Computed values

TiAlGaZnN4 (space group Pc, No. 7)
functional: r2SCAN
shear modulus: 87 GPa
Young's modulus: 225 GPa